Computed values

Formula; System; Theory; Remark; Electronic reaction energy ΔE_r [eV]; Thermodynamic driving force as ΔG of reaction at 200 °C, each gas at 1 bar [eV]; Thermodynamic driving force as ΔG of reaction at 300 °C, each gas at 1 bar [eV]; Thermodynamic driving force as ΔG of reaction at 400 °C, each gas at 1 bar [eV]
reaction RuCl2(CO)3(g) + 3 N2O(g) → Ru(s) + 3 CO2(g) + Cl2(g) + 3 N2(g); -; RPBE//rev-vdW-DF2; this method missed its lab check, putting depositions too far uphill; -6.50; -8.35; -8.71; -9.07
the reaction Ir(EtCp)(chd)(g) + 9/2 H2(g) → Ir(s) + 13/2 C2H4(g); chd: 1,3-cyclohexadiene; rev-vdW-DF2; this method missed its lab check, putting depositions too far uphill; 1.11; -0.21; -0.58; -0.92
reaction Mo(N(CH3)2)4(g) + 4 HI(g) → Mo(s) + 2 CH3NCH2(g) + 4 CH3I(g) + 2 NH3(g); -; rev-vdW-DF2; this method missed its lab check, putting depositions too far uphill; -0.35; -2.65; -3.14; -3.63
reaction RhF6(g) + B2H6(g) → Rh(s) + 2 BF3(g) + 3 H2(g); -; r2SCAN+rVV10//rev-vdW-DF2; this method missed its lab check, putting depositions too far uphill; -13.74; -15.80; -16.17; -16.54
reaction TiCl4(g) + 4 SiH3CH3(g) → TiSi2(s) + 2 SiCl2(g) + 4 H2(g) + 4 CH4(g); -; RPBE//rev-vdW-DF2; this method missed its lab check, putting depositions too far uphill; 1.64; -1.05; -1.60; -2.15
reaction 4 Cu(s) + O2(g) → 2 Cu2O(s); -; optB88-vdW//rev-vdW-DF2; not checked against measurements; -3.21; -2.47; -2.33; -2.18
reaction 0.04255 W(s) + WO2Cl2(g) → 0.03191 W17O47(s) + 1/2 WOCl4(g); -; RPBE//rev-vdW-DF2; this method missed its lab check, putting depositions too far uphill; -0.14; 0.43; 0.54; 0.65
reaction Ru(chd)(CO)3(g) → Ru(s) + 11/2 C(s) + 3/2 CO2(g) + 2 CH4(g); chd: 1,3-cyclohexadiene; optB88-vdW//rev-vdW-DF2; this method missed its lab check, putting depositions too far uphill; -3.59; -4.96; -5.23; -5.48
reaction Ni(iPr-dad)2(g) + 2/3 Si3H8(g) → NiSi2(s) + iPr-dad(g) + CH3CHCH2(g) + CH2CCH2(g) + 2 HCN(g) + 14/3 H2(g); iPr-dad: 1,4-diisopropyl-1,4-diazabutadiene; rev-vdW-DF2; this method missed its lab check, putting depositions too far uphill; 4.96; -1.56; -2.73; -3.89